Computed values

Calculations on orthorhombic HfSiC$_{2}$ (Pmc2$_{1}$) with SevenNet-0 (machine-learned potential) yield a lowest ω$_{opt}$(Γ) (< 0 if imaginary) of 74.99 cm⁻¹. With DD-r²SCANH, we obtain for monoclinic TlGaSSe (C2/m) (+3% uniaxial strain along [100]) a calculated energy gap of 1.1 eV.